Task: estimate the r²SCAN+rVV10 result for RuO4 adsorbed on a full inhibitor layer of pivalic acid (bound by tBuCOOH + OH* → C5H9O2* + H2O; 2.8 per nm²) on amorphous SiO₂ with 4.1 OH/nm² (1.45 nm² supercell) (remark: one patch of a glass that a learned potential made; the slab has a lower form).
Answer: shortest distance from the molecule's Ru to an inhibitor's O 3.32 Å, height of the precursor's Ru above the undisturbed layer's top heavy atom -2.0 Å and net Bader charge of the adsorbed molecule -0.06 e